Q: What does optB86b-vdW on r2SCAN geometries give for Pt migration by the vacancy mechanism in NiAl (Pm-3m) (on Al's site, paired with a vacancy of Al) (remark: not checked against measurements)?
A: The Eb(solute–vacancy), with Eb > 0 for attraction is 0.34 eV.

Q: What does optB86b-vdW on r2SCAN geometries give for vacancy-assisted silicon migration in hexagonal Ti2AlN (P6_3/mmc) (Al-site substitutional–vacancy pair, vacancy also on the Al site) (remark: not checked against measurements)?
A: The Eb(solute–vacancy), with Eb > 0 for attraction is 0.15 eV.

Q: What does RPBE on r2SCAN geometries give for vacancy-assisted nickel migration in cubic HfN (Fm-3m) (N-site substitutional–vacancy pair, vacancy also on the N site) (remark: not checked against measurements)?
A: The Eb(solute–vacancy), with Eb > 0 for attraction is 0.10 eV.

Q: What does RPBE on r2SCAN geometries give for vacancy-assisted gold migration in cubic TaC (Fm-3m) (C-site substitutional–vacancy pair, vacancy also on the C site) (remark: not checked against measurements)?
A: The Eb(solute–vacancy), with Eb > 0 for attraction is 0.14 eV.

Q: What does DFT (r2SCAN) give for vacancy-assisted copper migration in cubic RuAl (Pm-3m) (Al-site substitutional–vacancy pair, vacancy also on the Al site) (remark: not checked against measurements; a structure wasn't relaxed in its final electronic state; the vacancy wasn't relaxed in its final electronic state)?
A: The Eb(solute–vacancy), with Eb > 0 for attraction is 0.14 eV.

Q: What does PBEsol on r2SCAN geometries give for vacancy-assisted nickel migration in cubic Al3Sc (Pm-3m) (Al-site substitutional–vacancy pair, vacancy also on the Al site) (remark: not checked against measurements)?
A: The Eb(solute–vacancy), with Eb > 0 for attraction is -0.10 eV.

Q: What does RPBE on r2SCAN geometries give for vacancy-assisted lithium migration in orthorhombic NiSi (Pnma) (Si-substitutional, in a pair with V_Si, axes chosen so that c > a > b) (remark: not checked against measurements)?
A: The Eb(solute–vacancy), with Eb > 0 for attraction is -0.16 eV.

Task: estimate the DFT (r2SCAN) result for W migration by the vacancy mechanism in RuTi (Pm-3m) (on Ti's site, paired with a vacancy of Ti) (remark: not checked against measurements).
Answer: Eb(solute–vacancy), with Eb > 0 for attraction 0.37 eV

Q: What does DFT (r2SCAN) give for vacancy-assisted lithium migration in tetragonal CuAl2 (I4/mcm) (Al-site substitutional–vacancy pair, vacancy also on the Al site) (remark: not checked against measurements)?
A: The Eb(solute–vacancy), with Eb > 0 for attraction is 0.50 eV.

Q: What does optB86b-vdW on r2SCAN geometries give for vacancy-assisted zinc migration in cubic ZrN (Fm-3m) (N-site substitutional–vacancy pair, vacancy also on the N site) (remark: not checked against measurements)?
A: The Eb(solute–vacancy), with Eb > 0 for attraction is 0.16 eV.

Task: estimate the RPBE on r2SCAN geometries result for vacancy-assisted cobalt migration in hexagonal Hf (P6_3/mmc) (Hf-site substitutional–vacancy pair, vacancy also on the Hf site) (remark: not checked against measurements).
Answer: Eb(solute–vacancy), with Eb > 0 for attraction 0.14 eV

Q: What does DFT (r2SCAN) give for Mo migration by the vacancy mechanism in W2C (P-31m) (on W's site, paired with a vacancy of W) (remark: not checked against measurements)?
A: The Eb(solute–vacancy), with Eb > 0 for attraction is 0.07 eV.

Q: What does DFT (r2SCAN) give for vacancy-assisted zinc migration in cubic TiC (Fm-3m) (C-site substitutional–vacancy pair, vacancy also on the C site) (remark: not checked against measurements)?
A: The Eb(solute–vacancy), with Eb > 0 for attraction is 0.10 eV.

Task: estimate the RPBE on r2SCAN geometries result for Ti migration by the vacancy mechanism in TaSi2 (P6222) (on Ta's site, paired with a vacancy of Ta) (remark: not checked against measurements).
Answer: Eb(solute–vacancy), with Eb > 0 for attraction 0.01 eV

Task: estimate the optB86b-vdW on r2SCAN geometries result for vacancy-assisted cobalt migration in tetragonal TiAlN2 (I4_1/amd) (atomically ordered alloy, impurity substituting for nitrogen and paired with a vacant nitrogen site) (remark: not checked against measurements).
Answer: Eb(solute–vacancy), with Eb > 0 for attraction 0.98 eV

Task: estimate the DFT (r2SCAN) result for vacancy-assisted nickel migration in hexagonal Ti5Si3 (P6_3/mcm) (Ti-site substitutional–vacancy pair, vacancy also on the Ti site) (remark: not checked against measurements; a lower electronic state may exist).
Answer: Eb(solute–vacancy), with Eb > 0 for attraction 0.07 eV

Task: estimate the RPBE on r2SCAN geometries result for vacancy-assisted cobalt migration in hexagonal TiB2 (P6/mmm) (Ti-site substitutional–vacancy pair, vacancy also on the Ti site) (remark: not checked against measurements; may not be converged with the cell's size).
Answer: Eb(solute–vacancy), with Eb > 0 for attraction 0.18 eV

Q: What does PBEsol on r2SCAN geometries give for vacancy-assisted ruthenium migration in hexagonal V2AlC (P6_3/mmc) (Al-site substitutional–vacancy pair, vacancy also on the Al site) (remark: not checked against measurements)?
A: The Eb(solute–vacancy), with Eb > 0 for attraction is -0.06 eV.

Q: What does optB86b-vdW on r2SCAN geometries give for vacancy-assisted aluminum migration in trigonal V2N (P-31m) (V-site substitutional–vacancy pair, vacancy also on the V site) (remark: not checked against measurements)?
A: The Eb(solute–vacancy), with Eb > 0 for attraction is 0.15 eV.

Q: What does DFT (r2SCAN) give for vacancy-assisted nickel migration in trigonal Ta2C (P-3m1) (Ta-site substitutional–vacancy pair, vacancy also on the Ta site) (remark: not checked against measurements)?
A: The Eb(solute–vacancy), with Eb > 0 for attraction is 0.89 eV.

Q: What does DFT (r2SCAN) give for vacancy-assisted nickel migration in trigonal Nb2N (P-31m) (Nb-site substitutional–vacancy pair, vacancy also on the Nb site) (remark: not checked against measurements)?
A: The Eb(solute–vacancy), with Eb > 0 for attraction is 0.41 eV.

Task: estimate the optB86b-vdW on r2SCAN geometries result for Cu migration by the vacancy mechanism in Ti2AlC (P63/mmc) (on Al's site, paired with a vacancy of Al) (remark: not checked against measurements).
Answer: Eb(solute–vacancy), with Eb > 0 for attraction 0.11 eV

Task: estimate the PBEsol on r2SCAN geometries result for vacancy-assisted nickel migration in orthorhombic MoN (Pnma) (replacing molybdenum, paired with a molybdenum vacancy, with b < c < a) (remark: not checked against measurements; the perfect host can distort, which makes this less sure).
Answer: Eb(solute–vacancy), with Eb > 0 for attraction 0.37 eV

Q: What does DFT (r2SCAN) give for vacancy-assisted aluminum migration in hexagonal TaN (P-6m2) (N-site substitutional–vacancy pair, vacancy also on the N site) (remark: not checked against measurements; may not be converged with the cell's size)?
A: The Eb(solute–vacancy), with Eb > 0 for attraction is 0.86 eV.

Q: What does DFT (r2SCAN) give for Ru migration by the vacancy mechanism in NbN (P-6m2) (on Nb's site, paired with a vacancy of Nb) (remark: not checked against measurements)?
A: The Eb(solute–vacancy), with Eb > 0 for attraction is 0.99 eV.

Q: What does optB86b-vdW on r2SCAN geometries give for Cu migration by the vacancy mechanism in Mo2C (Pbcn) (on Mo's site, paired with a vacancy of Mo, axes a < c < b) (remark: not checked against measurements)?
A: The Eb(solute–vacancy), with Eb > 0 for attraction is 0.30 eV.

Q: What does RPBE on r2SCAN geometries give for vacancy-assisted lithium migration in hexagonal WC (P-6m2) (W-site substitutional–vacancy pair, vacancy also on the W site) (remark: not checked against measurements)?
A: The Eb(solute–vacancy), with Eb > 0 for attraction is 0.52 eV.

Task: estimate the PBEsol on r2SCAN geometries result for vacancy-assisted nickel migration in orthorhombic TiSi2 (Fddd) (substituting for Si, as a complex with a vacant Si site, axes ordered a < b < c) (remark: not checked against measurements).
Answer: Eb(solute–vacancy), with Eb > 0 for attraction 0.42 eV

Q: What does PBEsol on r2SCAN geometries give for vacancy-assisted iron migration in cubic TiN (Fm-3m) (Ti-site substitutional–vacancy pair, vacancy also on the Ti site) (remark: not checked against measurements)?
A: The Eb(solute–vacancy), with Eb > 0 for attraction is 0.00 eV.

Task: estimate the RPBE on r2SCAN geometries result for vacancy-assisted titanium migration in tetragonal MoSi2 (I4/mmm) (Mo-site substitutional–vacancy pair, vacancy also on the Mo site) (remark: not checked against measurements; may not be converged with the cell's size; a structure wasn't relaxed in its final electronic state).
Answer: Eb(solute–vacancy), with Eb > 0 for attraction 0.05 eV

Q: What does optB86b-vdW on r2SCAN geometries give for vacancy-assisted gallium migration in tetragonal TiAl3 (I4/mmm) (Al-site substitutional–vacancy pair, vacancy also on the Al site) (remark: not checked against measurements; a lower resting form in this method isn't counted)?
A: The Eb(solute–vacancy), with Eb > 0 for attraction is 0.01 eV.

Q: What does RPBE on r2SCAN geometries give for vacancy-assisted nickel migration in tetragonal TiTaN2 (I4_1/amd) (atomically ordered alloy, impurity substituting for nitrogen and paired with a vacant nitrogen site) (remark: not checked against measurements)?
A: The Eb(solute–vacancy), with Eb > 0 for attraction is 0.37 eV.